## amorphous InGaZnO4 generated with a cooling rate of 270 K/ps, Ga atom (neighbours O at 1.89, 1.92, 1.95 and 2.01 Å; H at 1.67 Å; nearest metal Ga at 3.00 Å; 1.67 Å from the defect) at interstitial H (charge -1; as H on metal; nearest metals Ga at 1.7 Å, Zn at 1.8 Å, Zn at 2.6 Å, In at 3.0 Å and Ga at 3.1 Å)
HSE06 on r²SCAN geometries results
remark: such values missed their lab check; a learned potential made the glass; usually not the lowest form at this charge
nuclear quadrupole coupling constant C_Q of ⁷¹Ga: 20.1 MHz
ηQ: 0.63